First-principles data

Q: What does r2SCAN shifted to the HSE06 gap give for HoYAc2O6 [P21/c]?
A: The refractive index at 589 nm (perpendicular to the ab plane) is 2.00, the refractive index at 589 nm (along b) is 2.02 and the refractive index at 589 nm (along a) is 2.03.